First-principles data

formula  space group  method  remark  result
orthorhombic Pb5ZnS4Se2  #38  MACE-MPA-0 (machine-learned potential)  doubtful: it includes the strain energy of another functional's geometry  energy of formation -0.4 eV per atom
Fe2Pt3Ni3  Pmm2  PET-OMat-S (machine-learned potential)  -  volume 13 Å³ per atom